Calculated properties

crystal; symmetry; method; (ρλ)_max (worst transport axis) [×10⁻¹⁶ Ω m²]
trigonal La2RhPd3Sn2; P3m1; r²SCAN; 27.6
tetragonal Hf5In2Al; I4/mmm; r²SCAN; 31.1
monoclinic K2AgPbF6; P2_1/c; r²SCAN; 46.1
monoclinic CaCu2In2; C2/m; r²SCAN; 13.8